First-principles data

We ran r2SCAN+rVV10 on a neutral Ge atom on Si's site in H-covered 3C-SiC(001)-2×1 (1.52 nm² cell) (remark: this method missed its lab check) and found that its segregation energy from the ninth to the top atomic layer, negative if favourable is -0.63 eV, its ΔE(9→3) between dimer rows, negative when favorable is -0.02 eV and its layer-9-to-layer-3 segregation energy, beneath-dimer-row position, negative values favour segregation is 0.01 eV.